HSE12s gives CsLiCdO₂ (C2/m) a computed widest band gap in the vicinity of the Fermi level of 3.088 eV and a computed electronic gap between occupied and empty levels of 3.088 eV.
DD-r2SCANH predicts that substitutional Te on the S site (next to 2 Au) in LaAuS₂ (Pc) (on 1 of 16 sublattice sites) has a computed widest band gap in the vicinity of the Fermi level of 2.920 eV and a computed electronic gap between occupied and empty levels of 2.920 eV.